Simulation summary

AgBiF4 [P4/mmm] by DFT (r2SCAN) (remark: doubtful) → harmonic mean of the directional hole effective masses 5.565 mₑ
KRbSe6At2 [R3] by AK13 (remark: doubtful) → harmonic mean of the directional hole effective masses 0.925 mₑ
Hg2Cd4S3Se3 [Cm] by DFT (r2SCAN) → harmonic mean of the directional hole effective masses 0.225 mₑ, highest zone-center phonon frequency of the computed cell 280.0 cm^-1
CsK2SbO4 [I-4] by r2SCAN+D3(BJ) (remark: doubtful) → harmonic mean of the directional hole effective masses 2.968 mₑ
Zn4Se3Te [Cm] by EV93 → harmonic mean of the directional hole effective masses 0.347 mₑ
Na2Mg2AsBi [P4mm] by DFT (PBEsol) (remark: doubtful: the gap is so narrow that the bands may be inverted) → harmonic mean of the directional hole effective masses 0.373 mₑ
Sb4Te4SeS [P2/m] by r2SCAN+rVV10 (remark: doubtful: the gap is so narrow that the bands may be inverted) → harmonic mean of the directional hole effective masses 0.089 mₑ
K2SbO3F [I4mm] by HLE16 → harmonic mean of the directional hole effective masses 1.658 mₑ